DFT results

We ran DFT-r2SCAN on SrPd3P (P4mm, No. 99) and found that its total magnetic moment per atom is 0.0 μB/atom.
When 3R-MoS2 (R3m) is calculated with r2SCAN+rVV10, the total magnetic moment per atom is 0.0 μB/atom.
When Nb4Ni4Si7 (I4/mmm) is calculated with DFT-r2SCAN, the total magnetic moment per atom is 0.0 μB/atom.
When Sc3B2N3 (Cmmm) is calculated with DFT-r2SCAN, the total magnetic moment per atom is 0.0 μB/atom.
We ran DFT-HSE06 on Ca3BN3 (P4/mmm, No. 123) and found that its total magnetic moment per atom is 0.0 μB/atom.
When Na2LiAlF6 (Ibca) is calculated with r2SCAN+rVV10, the total magnetic moment per atom is 0.0 μB/atom.
When LiInSb (F-43m) is calculated with DFT (LDA), the total magnetic moment per atom is 0.0 μB/atom.
When Li4Ni3Zn3 (R-3m) is calculated with DFT-r2SCAN, the total magnetic moment per atom is 0.0 μB/atom.
When Rb2BeSe2 (Ibam, No. 72) is calculated with r2SCAN+rVV10, the total magnetic moment per atom is 0.0 μB/atom.
We ran DFT-r2SCAN on Dy2Pd3Ga5 (Ibam, No. 72) (remark: 4f moments left out) and found that its total magnetic moment per atom is 0.0 μB/atom.
We ran DFT-r2SCAN on PrOs2Si2 (I4/mmm, No. 139) (remark: 4f moments left out) and found that its total magnetic moment per atom is 0.0 μB/atom.
We ran vdW-DF3-opt2 on TiSCl (Pmmn, No. 59) and found that its total magnetic moment per atom is 0.0 μB/atom.
When BeAl7 (Fm-3m, No. 225) is calculated with DFT-r2SCAN, the total magnetic moment per atom is 0.0 μB/atom.
When LiNi4Sn5 (P-6m2) is calculated with DFT-r2SCAN, the total magnetic moment per atom is 0.0 μB/atom.
We ran DFT-HSE06 on LiCdO (R-3m) and found that its total magnetic moment per atom is 0.0 μB/atom.
We ran r2SCAN+rVV10 on GeF2 (P2_12_12_1, No. 19) and found that its total magnetic moment per atom is 0.0 μB/atom.
When Zn2SeCl2 (I-4m2) is calculated with r2SCAN+D4, the total magnetic moment per atom is 0.0 μB/atom.
We ran DFT-r2SCAN on Cu2PdWTe4 (P-42m, No. 111) and found that its total magnetic moment per atom is 0.0 μB/atom.
When SrThO3 (Pm-3m, No. 221) is calculated with DFT-HSE06, the total magnetic moment per atom is 0.0 μB/atom.
We ran r2SCAN+D4 on Li5I2Br3 (Cmc21) and found that its total magnetic moment per atom is 0.0 μB/atom.
When Li2Ca3Ge2Te6 (R-3m, No. 166) is calculated with r2SCAN+rVV10, the total magnetic moment per atom is 0.0 μB/atom.
When Ta2ZnC (P6_3/mmc, No. 194) is calculated with DFT-PBEsol, the total magnetic moment per atom is 0.0 μB/atom.
We ran DFT-r2SCAN on MgS2 (R-3m, No. 166) and found that its total magnetic moment per atom is 0.0 μB/atom.
We ran r2SCAN+rVV10 on CsLiMoO4 (Cm, No. 8) and found that its total magnetic moment per atom is 0.0 μB/atom.